First-principles data

When Ba2YLuO5 (P1) is calculated with DFT-PBEsol, the E_form is -3.16 eV per atom.

We ran DFT-r2SCAN on Al₇N₄Sb₃ (R3m) and found that its E_form is -0.68 eV per atom.